Formula; System; Method; Average Bi–host bond length in the topmost atomic layer [Å]; Average bond distance ⟨r⟩ to the surrounding host atoms for Bi in the second atomic plane [Å]; Mean Bi–host bond length with Bi two atomic layers below the topmost layer [Å]; d̄_Bi-host, fourth atomic layer [Å]; Average bond length between a Bi atom in the sixth atomic layer and its host neighbors [Å]
clean (110) face of GaP; neutral Bi atom on P's site, periodic surface cell, 1.25 nm²; r2SCAN+rVV10; 2.69; 2.63; 2.62; 2.60; 2.59